Simulation summary

Calculations on Ga–P bond cleavage in Ga(OH)₂(H₂O)-PH₂ (a cluster model of GaP) by HF in aqueous solution (no further explicit waters, etchant at 1 mol/L, a path on which the metal first binds the new group) with r²SCAN-D4/SMD//B3LYP-D4 (remark: this method missed its lab check; includes the metal's uptake of water; the metal may hold too few waters) yield a Gibbs energy of the reactant complex relative to the separated reactants (25 °C) of -23.3 kJ/mol, a Gibbs energy of the first transition state relative to the separated reactants (Ga-F forms and H transfer, 25 °C) of 9.0 kJ/mol, a Gibbs energy of the first intermediate relative to the separated reactants (with the bond whole and a new group other than water on the metal, 25 °C) of -46.6 kJ/mol, a Gibbs energy of the second transition state relative to the separated reactants (2 H transfers, 25 °C) of 16.4 kJ/mol, a Gibbs energy of the second intermediate relative to the separated reactants (with the bond whole and a new group other than water on the metal, 25 °C) of -30.8 kJ/mol and a Gibbs energy of the third transition state relative to the separated reactants (Ga-P breaks, 25 °C) of -5.0 kJ/mol. With LC-ωPBE-D3(BJ)/SMD//B3LYP-D4, we obtain for the aqueous cleavage of the Si-Si bond of SiH2(OH)-SiF3 (a cluster model of silicon) by OH⁻ (3 further explicit waters, etchant at 1 mol/L, associative path) (remark: this method missed its lab check) a Gibbs energy of the reactant complex relative to the separated reactants (25 °C) of -19.5 kJ/mol, a Gibbs energy of the first transition state relative to the separated reactants (Si-O forms and 2 H transfers, 25 °C) of 29.2 kJ/mol, a Gibbs energy of the first intermediate relative to the separated reactants (adduct, 25 °C) of -18.2 kJ/mol, a Gibbs energy of the second transition state relative to the separated reactants (Si-Si breaks, 25 °C) of -6.8 kJ/mol, a Gibbs energy of the second intermediate relative to the separated reactants (with the bond broken and a new group on the center, 25 °C) of -42.1 kJ/mol and a Gibbs energy of the third transition state relative to the separated reactants (2 Si-O bonds form and H transfer, 25 °C) of 1.9 kJ/mol. Calculations on the aqueous cleavage of the Si-N bond of Si(SiH3)(NH2)2-NHSiH3 (a cluster model of silicon-rich nitride) by acid hydrolysis with H3O⁺ (microsolvated by 3 extra waters, 1 mol/L etchant, associative route) with LC-ωPBE-D3(BJ)/SMD//B3LYP-D4 (remark: this method missed its lab check) yield a Gibbs energy of the reactant complex relative to the separated reactants (25 °C) of -15.0 kJ/mol, a Gibbs energy of the first transition state relative to the separated reactants (Si-O forms, 25 °C) of 1.3 kJ/mol, a Gibbs energy of the first intermediate relative to the separated reactants (adduct, 25 °C) of -18.9 kJ/mol, a Gibbs energy of the second intermediate relative to the separated reactants (adduct, 25 °C) of 3.6 kJ/mol, a Gibbs energy of the third intermediate relative to the separated reactants (adduct, 25 °C) of -44.8 kJ/mol and a Gibbs energy of the product complex relative to the separated reactants (25 °C) of -92.0 kJ/mol. Calculations on the aqueous cleavage of the Si-N bond of SiF3-NHSiH3 (a cluster model of silicon nitride) by NH2OH (by its O) (microsolvated by 3 extra waters, 1 mol/L etchant, associative route) with ωB97M-V/SMD//B3LYP-D4 (remark: this method missed its lab check) yield a Gibbs energy of the reactant complex relative to the separated reactants (25 °C) of 25.2 kJ/mol, a Gibbs energy of the first intermediate relative to the separated reactants (adduct, 25 °C) of 16.9 kJ/mol, a Gibbs energy of the second transition state relative to the separated reactants (H transfer, 25 °C) of 26.8 kJ/mol, a Gibbs energy of the second intermediate relative to the separated reactants (adduct, 25 °C) of -18.6 kJ/mol, a Gibbs energy of the third transition state relative to the separated reactants (Si-O forms, 25 °C) of 15.7 kJ/mol and a Gibbs energy of the third intermediate relative to the separated reactants (adduct, 25 °C) of 4.6 kJ/mol. With r²SCAN-D4/SMD//B3LYP-D4, we obtain for the aqueous cleavage of the Si-O bond of Si(OH)-O at a corner of the prism Si6O9, on the edge between its two triangles, whose other corners bear H (a cluster model of SiO2) by HF2⁻ (microsolvated by 3 extra waters, 1 mol/L etchant, associative route) (remark: this method missed its lab check) a Gibbs energy of the reactant complex relative to the separated reactants (25 °C) of 10.4 kJ/mol, a Gibbs energy of the first transition state relative to the separated reactants (Si-F forms, 25 °C) of 36.3 kJ/mol, a Gibbs energy of the first intermediate relative to the separated reactants (adduct, 25 °C) of 16.3 kJ/mol, a Gibbs energy of the second transition state relative to the separated reactants (Si-F forms and H transfer, 25 °C) of 44.0 kJ/mol, a Gibbs energy of the second intermediate relative to the separated reactants (adduct, 25 °C) of 36.5 kJ/mol and a Gibbs energy of the product complex relative to the separated reactants (25 °C) of -2.4 kJ/mol. With ωB97M-V/SMD//B3LYP-D4, we obtain for the attack of aqueous F⁻, accompanied by NH₄⁺, on SiO₂ (modeled by the Si(OSiH₃)F₂-OSiH₃ cluster) with rupture of the Si–O bond (associative reaction path, 1 M etchant as a preformed complex, 3 added explicit waters) (remark: this method missed its lab check) a Gibbs energy of the reactant complex relative to the separated reactants (25 °C) of 15.4 kJ/mol, a Gibbs energy of the first intermediate relative to the separated reactants (adduct, 25 °C) of -8.2 kJ/mol, a Gibbs energy of the second transition state relative to the separated reactants (Si-O forms, 25 °C) of 16.7 kJ/mol, a Gibbs energy of the second intermediate relative to the separated reactants (adduct, 25 °C) of 5.0 kJ/mol, a Gibbs energy of the third transition state relative to the separated reactants (3 H transfers, 25 °C) of 42.9 kJ/mol and a Gibbs energy of the third intermediate relative to the separated reactants (adduct, 25 °C) of 28.7 kJ/mol. With r²SCAN-D4/SMD//B3LYP-D4, we obtain for wet-chemical scission of the organosilicate low-k model compound Si(OSiH₃)₂(CH₃)–OSiH₃ at its Si–O bond by HF combined with HCl in aqueous medium (associative reaction path, 1 M etchant as a preformed complex, 3 added explicit waters) (remark: this method missed its lab check) a Gibbs energy of the reactant complex relative to the separated reactants (25 °C) of 31.6 kJ/mol, a Gibbs energy of the first transition state relative to the separated reactants (Si-F forms and 3 H transfers, 25 °C) of 76.2 kJ/mol, a Gibbs energy of the first intermediate relative to the separated reactants (adduct, 25 °C) of 61.2 kJ/mol, a Gibbs energy of the second intermediate relative to the separated reactants (adduct, 25 °C) of 62.0 kJ/mol and a Gibbs energy of the product complex relative to the separated reactants (25 °C) of 23.2 kJ/mol. Calculations on the wet-etch step in which aqueous HF₂⁻ and NH₄⁺ together break the W-O bond of the WO₃ model WO₂(OH)-OWO₂OH (3 additional explicit water molecules, 1 M preassociated etchant, incoming ligand binds to the metal first) with ωB97M-V/C-PCM//B3LYP-D4 (remark: this method missed its lab check; includes the metal's uptake of water; the metal may hold too few waters; forms with a further bridge, which can be much lower, were left out) yield a Gibbs energy of the reactant complex relative to the separated reactants (25 °C) of -64.6 kJ/mol, a Gibbs energy of the first transition state relative to the separated reactants (W-F forms, 25 °C) of -20.8 kJ/mol, a Gibbs energy of the first intermediate relative to the separated reactants (with the bond whole and a new group other than water on the metal, 25 °C) of -69.3 kJ/mol, a Gibbs energy of the second transition state relative to the separated reactants (W-F forms and H transfer, 25 °C) of -54.3 kJ/mol, a Gibbs energy of the second intermediate relative to the separated reactants (with the bond whole and a new group other than water on the metal, 25 °C) of -106.9 kJ/mol and a Gibbs energy of the third transition state relative to the separated reactants (W-O breaks, 25 °C) of -48.8 kJ/mol. Calculations on the aqueous cleavage of the Si-N bond of Si(OH)3-NHSi(CH3)3 (a cluster model of SiCN) by acid hydrolysis with H3O⁺ (3 further explicit waters, etchant at 1 mol/L, associative path) with LC-ωPBE-D3(BJ)/SMD//B3LYP-D4 (remark: this method missed its lab check) yield a Gibbs energy of the reactant complex relative to the separated reactants (25 °C) of 0.6 kJ/mol, a Gibbs energy of the intermediate relative to the separated reactants (adduct, 25 °C) of 15.2 kJ/mol, a Gibbs energy of the second transition state relative to the separated reactants (Si-N breaks and 2 H transfers, 25 °C) of 41.5 kJ/mol and a Gibbs energy of the product complex relative to the separated reactants (25 °C) of -56.0 kJ/mol. Calculations on the silicon nitride wet-etch step in which water, aided by HF, cleaves the Si-N bond of the model cluster SiF₃-N(SiH₃)₂ in aqueous solution (microsolvated by 3 extra waters, 1 mol/L etchant, associative route) with r²SCAN-D4/SMD//B3LYP-D4 (remark: this method missed its lab check) yield a Gibbs energy of the reactant complex relative to the separated reactants (25 °C) of 29.4 kJ/mol, a Gibbs energy of the first transition state relative to the separated reactants (Si-F forms and H transfer, 25 °C) of 28.4 kJ/mol, a Gibbs energy of the first intermediate relative to the separated reactants (adduct, 25 °C) of -12.0 kJ/mol, a Gibbs energy of the second transition state relative to the separated reactants (H transfer, 25 °C) of 14.0 kJ/mol, a Gibbs energy of the second intermediate relative to the separated reactants (adduct, 25 °C) of 6.3 kJ/mol and a Gibbs energy of the third transition state relative to the separated reactants (Si-O forms, 25 °C) of 14.9 kJ/mol. Calculations on the aqueous cleavage of the Ge-O bond of GeH2(SiH3)-OH (a cluster model of SiGe) by HF2⁻ (3 further explicit waters, etchant at 1 mol/L, associative path) with LC-ωPBE-D3(BJ)/SMD//B3LYP-D4 (remark: this method missed its lab check) yield a Gibbs energy of the reactant complex relative to the separated reactants (25 °C) of 24.4 kJ/mol, a Gibbs energy of the first intermediate relative to the separated reactants (adduct, 25 °C) of 41.8 kJ/mol, a Gibbs energy of the second transition state relative to the separated reactants (2 H transfers, 25 °C) of 52.5 kJ/mol, a Gibbs energy of the second intermediate relative to the separated reactants (adduct, 25 °C) of 24.7 kJ/mol and a Gibbs energy of the product complex relative to the separated reactants (25 °C) of 12.7 kJ/mol. Calculations on the aqueous cleavage of the Si-O bond of Si(OH)2-O in the ring Si(OH)2O(Si(OH)2O)3 (a cluster model of SiO2) by HF (microsolvated by 3 extra waters, 1 mol/L etchant, associative route) with LC-ωPBE-D3(BJ)/SMD//B3LYP-D4 (remark: this method missed its lab check) yield a Gibbs energy of the reactant complex relative to the separated reactants (25 °C) of 9.0 kJ/mol, a Gibbs energy of the first transition state relative to the separated reactants (Si-F forms and H transfer, 25 °C) of 55.5 kJ/mol, a Gibbs energy of the first intermediate relative to the separated reactants (adduct, 25 °C) of 16.8 kJ/mol, a Gibbs energy of the second intermediate relative to the separated reactants (adduct, 25 °C) of 36.4 kJ/mol, a Gibbs energy of the third intermediate relative to the separated reactants (adduct, 25 °C) of 29.1 kJ/mol and a Gibbs energy of the fourth transition state relative to the separated reactants (Si-O breaks, 25 °C) of 34.0 kJ/mol. Calculations on the cleavage of the Ge–H bond in the SiGe cluster model GeH(SiH₃)₂-H by aqueous F⁻ (with 3 extra water molecules treated explicitly, 1 mol L⁻¹ etchant, direct pathway involving no adduct) with ωB97M-V/C-PCM//B3LYP-D4 (remark: this method missed its lab check) yield a Gibbs energy of the reactant complex relative to the separated reactants (25 °C) of 45.1 kJ/mol, a Gibbs energy of the transition state relative to the separated reactants (Ge-O forms, Ge-H breaks and H transfer, 25 °C) of 183.2 kJ/mol and a Gibbs energy of the product complex relative to the separated reactants (25 °C) of 54.2 kJ/mol. With DLPNO-CCSD(T)/CBS//B3LYP-D4 plus ωB97M-V/SMD solvation, we obtain for the splitting of the silicon–oxygen bond in Si(OH)F₂-OH by an F⁻ ion in water (microsolvated by 3 extra waters, 1 mol/L etchant, associative route) (remark: this method missed its lab check) a Gibbs energy of the reactant complex relative to the separated reactants (25 °C) of 8.8 kJ/mol, a Gibbs energy of the first transition state relative to the separated reactants (Si-F forms, 25 °C) of 20.9 kJ/mol, a Gibbs energy of the first intermediate relative to the separated reactants (adduct, 25 °C) of -13.8 kJ/mol, a Gibbs energy of the second transition state relative to the separated reactants (Si-O forms, 25 °C) of 28.8 kJ/mol, a Gibbs energy of the second intermediate relative to the separated reactants (adduct, 25 °C) of 28.6 kJ/mol and a Gibbs energy of the third transition state relative to the separated reactants (2 H transfers, 25 °C) of 67.4 kJ/mol. With PBE0-D3(BJ)/SMD//B3LYP-D4, we obtain for the In-O bond-breaking reaction in aqueous etching of In silicate by the F⁻ ion (cluster model In(OH)₂(H₂O)-OSi(OH)₃) (extra explicit waters: 3, etchant: 1 M, path: new group binds to the metal first) (remark: this method missed its lab check; includes the metal's uptake of water; the metal may hold too few waters; forms with a further bridge, which can be much lower, were left out) a Gibbs energy of the reactant complex relative to the separated reactants (25 °C) of -16.9 kJ/mol, a Gibbs energy of the first transition state relative to the separated reactants (In-F forms, 25 °C) of 1.2 kJ/mol, a Gibbs energy of the first intermediate relative to the separated reactants (with the bond whole and a new group other than water on the metal, 25 °C) of -29.2 kJ/mol, a Gibbs energy of the second transition state relative to the separated reactants (2 H transfers, 25 °C) of -0.7 kJ/mol, a Gibbs energy of the second intermediate relative to the separated reactants (with the bond whole and a new group other than water on the metal, 25 °C) of -14.2 kJ/mol and a Gibbs energy of the third transition state relative to the separated reactants (In-O breaks, 25 °C) of -0.6 kJ/mol. Calculations on the aqueous cleavage of the Si-O bond of Si(CH3)2-O in the ring Si(CH3)2O(SiH2O)2 (a cluster model of a low-k organosilicate) by acid hydrolysis with H3O⁺ (with 3 extra water molecules treated explicitly, 1 mol L⁻¹ etchant, direct pathway involving no adduct) with r²SCAN-D4/SMD//B3LYP-D4 (remark: this method missed its lab check; probably too high, as the hydronium must stay beside the bond) yield a Gibbs energy of the reactant complex relative to the separated reactants (25 °C) of 33.3 kJ/mol, a Gibbs energy of the transition state relative to the separated reactants (Si-O forms, Si-O breaks and 2 H transfers, 25 °C) of 99.3 kJ/mol and a Gibbs energy of the product complex relative to the separated reactants (25 °C) of 35.8 kJ/mol. With ωB97M-V/C-PCM//B3LYP-D4, we obtain for the aqueous oxidation of the Si-C bond of SiF3-CH3 (a cluster model of a low-k organosilicate) by peracetic acid (stepwise oxidative pathway, 1 M etchant, 3 added explicit waters) (remark: this method missed its lab check) a Gibbs energy of the reactant complex relative to the separated reactants (25 °C) of 31.1 kJ/mol, a Gibbs energy of the first transition state relative to the separated reactants (2 Si-O bonds form and H transfer, 25 °C) of 81.0 kJ/mol, a Gibbs energy of the intermediate relative to the separated reactants (adduct, 25 °C) of 67.1 kJ/mol and a Gibbs energy of the product complex relative to the separated reactants (25 °C) of -300.0 kJ/mol. With DLPNO-CCSD(T)/CBS//B3LYP-D4 plus ωB97M-V/SMD solvation, we obtain for the reaction of Si(OH)₃–OSiH₃ (model compound for SiO₂) with HF and the H₃O⁺ ion that cleaves the Si–O linkage in water (associative reaction path, 1 M etchant as a preformed complex, 3 added explicit waters) (remark: this method missed its lab check) a Gibbs energy of the reactant complex relative to the separated reactants (25 °C) of 27.7 kJ/mol, a Gibbs energy of the first transition state relative to the separated reactants (Si-F forms and H transfer, 25 °C) of 70.0 kJ/mol, a Gibbs energy of the first intermediate relative to the separated reactants (adduct, 25 °C) of 48.3 kJ/mol, a Gibbs energy of the second transition state relative to the separated reactants (H transfer, 25 °C) of 53.2 kJ/mol, a Gibbs energy of the second intermediate relative to the separated reactants (adduct, 25 °C) of 38.8 kJ/mol and a Gibbs energy of the third transition state relative to the separated reactants (Si-O breaks, 25 °C) of 40.9 kJ/mol. With ωB97M-V/C-PCM//B3LYP-D4, we obtain for the aqueous oxidation of the Si-Si bond of SiH(OH)-SiH2 in the ring SiH(OH)(SiH2)4 (a cluster model of amorphous silicon) by HO2⁻ (stepwise oxidative pathway, 1 M etchant, 3 added explicit waters) (remark: this method missed its lab check) a Gibbs energy of the reactant complex relative to the separated reactants (25 °C) of -19.5 kJ/mol, a Gibbs energy of the first transition state relative to the separated reactants (Si-O forms, 25 °C) of 5.7 kJ/mol, a Gibbs energy of the intermediate relative to the separated reactants (adduct, 25 °C) of -15.6 kJ/mol, a Gibbs energy of the second transition state relative to the separated reactants (Si-O forms, Si-Si breaks, O-O breaks and H transfer, 25 °C) of -2.2 kJ/mol and a Gibbs energy of the product complex relative to the separated reactants (25 °C) of -541.9 kJ/mol. With ωB97M-V/C-PCM//B3LYP-D4, we obtain for Ga(OH)₂(H₂O)–AsH₂ + H2O (aqueous Ga–As cleavage assisted by NH₃, GaAs cluster model) (3 more waters included explicitly, 1 mol dm⁻³ etchant, proceeds by hydrolysis) (remark: this method missed its lab check; includes the metal's uptake of water; the metal may hold too few waters) a Gibbs energy of the reactant complex relative to the separated reactants (25 °C) of -32.1 kJ/mol, a Gibbs energy of the first transition state relative to the separated reactants (H transfer, 25 °C) of 77.5 kJ/mol and a Gibbs energy of the product complex relative to the separated reactants (25 °C) of -16.8 kJ/mol. Calculations on the reaction of OH⁻ with Si(OSiH₃)₂(GeH₃)-GeH₃ in water, breaking the Si–Ge bond (cluster model of native-oxide-covered SiGe) (microsolvated by 3 extra waters, 1 mol/L etchant, associative route) with r²SCAN-D4/SMD//B3LYP-D4 (remark: this method missed its lab check) yield a Gibbs energy of the reactant complex relative to the separated reactants (25 °C) of 32.9 kJ/mol, a Gibbs energy of the first transition state relative to the separated reactants (Si-O forms and H transfer, 25 °C) of 31.6 kJ/mol, a Gibbs energy of the first intermediate relative to the separated reactants (adduct, 25 °C) of -4.3 kJ/mol, a Gibbs energy of the second intermediate relative to the separated reactants (with the bond broken and a new group on the center, 25 °C) of -37.7 kJ/mol, a Gibbs energy of the third transition state relative to the separated reactants (H transfer, 25 °C) of -38.4 kJ/mol and a Gibbs energy of the product complex relative to the separated reactants (25 °C) of -114.5 kJ/mol. With ωB97M-V/SMD//B3LYP-D4, we obtain for HF-induced Si–Si bond scission in the silicon model cluster Si(SiH₃)F₂–SiH₃ in the aqueous phase (1 further explicit water, etchant at 1 mol/L, direct path with no adduct) (remark: this method missed its lab check) a Gibbs energy of the reactant complex relative to the separated reactants (25 °C) of 21.2 kJ/mol, a Gibbs energy of the transition state relative to the separated reactants (Si-F forms, Si-Si breaks and 2 H transfers, 25 °C) of 114.1 kJ/mol and a Gibbs energy of the product complex relative to the separated reactants (25 °C) of -107.0 kJ/mol. Calculations on Si–O bond cleavage in Si(OSiH₃)(OH)₂-OSiH₃ (a cluster model of SiO₂) by HCl in aqueous solution (associative reaction path, 1 M etchant as a preformed complex, 3 added explicit waters) with ωB97M-V/SMD//B3LYP-D4 (remark: this method missed its lab check) yield a Gibbs energy of the reactant complex relative to the separated reactants (25 °C) of 13.8 kJ/mol, a Gibbs energy of the intermediate relative to the separated reactants (adduct, 25 °C) of 82.4 kJ/mol, a Gibbs energy of the second transition state relative to the separated reactants (Si-O breaks, 25 °C) of 85.6 kJ/mol and a Gibbs energy of the product complex relative to the separated reactants (25 °C) of 61.5 kJ/mol. With ωB97M-V/C-PCM//B3LYP-D4, we obtain for the aqueous cleavage of the Si-N bond of Si(CH2SiH3)(OH)2-NHSiH3 (a cluster model of SiCN) by HF with H3O⁺ (3 further explicit waters, etchant at 1 mol/L, its parts already together, associative path) (remark: this method missed its lab check) a Gibbs energy of the reactant complex relative to the separated reactants (25 °C) of 16.3 kJ/mol, a Gibbs energy of the first transition state relative to the separated reactants (Si-F forms, 25 °C) of 16.9 kJ/mol, a Gibbs energy of the intermediate relative to the separated reactants (adduct, 25 °C) of 0.9 kJ/mol, a Gibbs energy of the second transition state relative to the separated reactants (Si-N breaks, 25 °C) of -6.4 kJ/mol and a Gibbs energy of the product complex relative to the separated reactants (25 °C) of -83.9 kJ/mol. Calculations on OH⁻-mediated Si–Ge bond scission in the SiGe model cluster SiH(OH)₂-GeH₃ in water (microsolvated by 3 extra waters, 1 mol/L etchant, associative route) with LC-ωPBE-D3(BJ)/SMD//B3LYP-D4 (remark: this method missed its lab check) yield a Gibbs energy of the reactant complex relative to the separated reactants (25 °C) of -2.8 kJ/mol, a Gibbs energy of the first transition state relative to the separated reactants (Si-O forms, 25 °C) of 43.6 kJ/mol, a Gibbs energy of the first intermediate relative to the separated reactants (adduct, 25 °C) of 10.6 kJ/mol, a Gibbs energy of the second intermediate relative to the separated reactants (with the bond broken and a new group on the center, 25 °C) of -23.7 kJ/mol, a Gibbs energy of the third transition state relative to the separated reactants (H transfer, 25 °C) of -5.2 kJ/mol and a Gibbs energy of the product complex relative to the separated reactants (25 °C) of -101.7 kJ/mol. With r²SCAN-D4/SMD//B3LYP-D4, we obtain for the aqueous oxidation of the Ge-H bond of GeH(GeH3)2-H (a cluster model of germanium) by H2O2 (2 further explicit waters, etchant at 1 mol/L, one-step oxidation) (remark: this method missed its lab check) a Gibbs energy of the reactant complex relative to the separated reactants (25 °C) of 26.1 kJ/mol, a Gibbs energy of the transition state relative to the separated reactants (Ge-O forms, H-O forms, Ge-H breaks, O-O breaks and 3 H transfers, 25 °C) of 85.9 kJ/mol and a Gibbs energy of the product complex relative to the separated reactants (25 °C) of -337.6 kJ/mol. Calculations on the aqueous cleavage of the Si-O bond of Si(CH2NH2)(OH)2-OSiH3 (a cluster model of a low-k film or a silane's monolayer) by HF2⁻ (microsolvated by 3 extra waters, 1 mol/L etchant, associative route) with ωB97M-V/C-PCM//B3LYP-D4 (remark: this method missed its lab check) yield a Gibbs energy of the reactant complex relative to the separated reactants (25 °C) of -53.0 kJ/mol, a Gibbs energy of the first transition state relative to the separated reactants (Si-F forms, 25 °C) of -30.5 kJ/mol, a Gibbs energy of the intermediate relative to the separated reactants (adduct, 25 °C) of -49.0 kJ/mol, a Gibbs energy of the second transition state relative to the separated reactants (Si-O breaks, 25 °C) of -9.8 kJ/mol and a Gibbs energy of the product complex relative to the separated reactants (25 °C) of -34.9 kJ/mol. With LC-ωPBE-D3(BJ)/SMD//B3LYP-D4, we obtain for the wet-etch step in which OH⁻(aq) breaks the Si-Si bond of SiH₂(OH)-Si(GeH₃)₃ (cluster model of SiGe) (microsolvated by 3 extra waters, 1 mol/L etchant, associative route) (remark: this method missed its lab check) a Gibbs energy of the reactant complex relative to the separated reactants (25 °C) of -6.7 kJ/mol, a Gibbs energy of the first transition state relative to the separated reactants (Si-O forms, 25 °C) of 47.3 kJ/mol, a Gibbs energy of the first intermediate relative to the separated reactants (adduct, 25 °C) of 18.0 kJ/mol, a Gibbs energy of the second intermediate relative to the separated reactants (with the bond broken and a new group on the center, 25 °C) of -7.0 kJ/mol, a Gibbs energy of the third transition state relative to the separated reactants (H transfer, 25 °C) of 3.0 kJ/mol and a Gibbs energy of the product complex relative to the separated reactants (25 °C) of -82.2 kJ/mol. With PBE0-D3(BJ)/SMD//B3LYP-D4, we obtain for H₃O⁺-assisted Ge–O bond scission of GeH₃-OH by aqueous HF (associative reaction path, 1 M etchant as a preformed complex, 3 added explicit waters) (remark: this method missed its lab check) a Gibbs energy of the reactant complex relative to the separated reactants (25 °C) of 13.0 kJ/mol, a Gibbs energy of the intermediate relative to the separated reactants (adduct, 25 °C) of 10.3 kJ/mol, a Gibbs energy of the second transition state relative to the separated reactants (Ge-O breaks, 25 °C) of 13.5 kJ/mol and a Gibbs energy of the product complex relative to the separated reactants (25 °C) of 2.9 kJ/mol. Calculations on the oxidative reaction of the ClO⁻ ion with the Ge–Ge linkage of GeH₂(GeH₃)–GeH₃ (a molecular model of germanium) in aqueous medium (+3 explicit H2O, 1 M etchant, 1-step oxidation) with ωB97M-V/SMD//B3LYP-D4 (remark: this method missed its lab check) yield a Gibbs energy of the reactant complex relative to the separated reactants (25 °C) of 28.2 kJ/mol, a Gibbs energy of the transition state relative to the separated reactants (2 Ge-O bonds form, Ge-Ge breaks and O-Cl breaks, 25 °C) of 129.1 kJ/mol and a Gibbs energy of the product complex relative to the separated reactants (25 °C) of -305.6 kJ/mol. Calculations on the aqueous cleavage of the Ge-Si bond of GeH(SiH3)(OH)-SiH3 (a cluster model of SiGe) by OH⁻ (3 further explicit waters, etchant at 1 mol/L, associative path) with ωB97M-V/SMD//B3LYP-D4 (remark: this method missed its lab check) yield a Gibbs energy of the reactant complex relative to the separated reactants (25 °C) of 12.3 kJ/mol, a Gibbs energy of the first transition state relative to the separated reactants (Ge-O forms and H transfer, 25 °C) of 34.5 kJ/mol, a Gibbs energy of the first intermediate relative to the separated reactants (adduct, 25 °C) of 30.8 kJ/mol, a Gibbs energy of the second transition state relative to the separated reactants (Ge-Si breaks, 25 °C) of 78.3 kJ/mol, a Gibbs energy of the second intermediate relative to the separated reactants (with the bond broken and a new group on the center, 25 °C) of 74.2 kJ/mol and a Gibbs energy of the third transition state relative to the separated reactants (H transfer, 25 °C) of 84.8 kJ/mol. With ωB97M-V/C-PCM//B3LYP-D4, we obtain for the aqueous oxidation of the Si-Si bond of SiH2(SiH3)-SiH3 (a cluster model of silicon) by H2O2 with F⁻ (3 extra explicit H2O, preassociated etchant at 1 mol/L, multistep oxidation) (remark: this method missed its lab check) a Gibbs energy of the reactant complex relative to the separated reactants (25 °C) of 32.0 kJ/mol, a Gibbs energy of the first transition state relative to the separated reactants (Si-O forms and 2 H transfers, 25 °C) of 74.9 kJ/mol, a Gibbs energy of the intermediate relative to the separated reactants (with the bond whole, 25 °C) of 71.7 kJ/mol, a Gibbs energy of the second transition state relative to the separated reactants (Si-O forms, Si-Si breaks, O-O breaks and 4 H transfers, 25 °C) of 98.5 kJ/mol and a Gibbs energy of the product complex relative to the separated reactants (25 °C) of -480.5 kJ/mol.